crystal & symmetry & case & functional & remark & result \\
\hline
monoclinic HfO2 & P21/c & F_O-Sc_Hf associate, charge -1, spin 1/2, on the O site with 3 Hf at a mean 2.08 Å, about C1 symmetry, nucleus: Sc with 6 O at 2.05 to 2.31 Å and 1 F at 2.19 Å, part of the defect, 4.21 Å from the atom with the most spin & HSE06 & transition-metal guests' couplings missed their lab check & smallest-magnitude principal value of the ⁴⁵Sc hyperfine tensor -0.03 MHz; ⁴⁵Sc A-tensor principal component of intermediate magnitude -0.13 MHz; principal ⁴⁵Sc hyperfine coupling constant (largest in magnitude) -0.33 MHz; core contribution to the ⁴⁵Sc Fermi contact term -0.12 MHz \\
amorphous oxide of In and Zn in the atomic ratio 1:5 & - & Zn atom (bonded to 4 O; 3.31 Å from the defect) at an O vacancy (charge +2; the missing O was bonded to 4 Zn; nearest metals Zn at 1.7 Å, Zn at 2.4 Å, Zn at 2.7 Å, Zn at 2.9 Å and In at 3.1 Å) & r²SCAN & such values missed their lab check; a learned potential made the glass; includes a lasting rearrangement of the glass & C_Q(⁶⁷Zn) -23.0 MHz; asymmetry η_Q of the quadrupole coupling tensor 0.83 \\
aqueous-phase TS2 for H3O⁺ acid hydrolysis of the Ge-O bond in the GeO2 model cluster Ge(OGeH3)2(OH)-OGeH3 & - & 3 further explicit waters, etchant at 1 mol/L, associative path; at this point: H transfer & ωB97M-V/SMD//B3LYP-D4 & - & WBI of the Ge–O bond to the leaving group 0.76; intrinsic atomic orbital partial charge on the central germanium atom 1.73 e; IAO charge on the leaving O -0.91 e \\
hydroxylated monoclinic ZrO2 (-111) facet with 4.5 μ-OH groups per nm² & - & C atom (bonded to 3 H and C; one of 4 alike) of intact adsorbed SiH2(NEt2)2, coverage 0.75 per nm² & HSE06 ΔSCF on r²SCAN+rVV10 geometries & its lab check passed, but had no case like this; a bond of the surface opens & E_B(C 1s) (adsorbate-free surface E_vac = 0, calibrated to one experimental line) 289.59 eV \\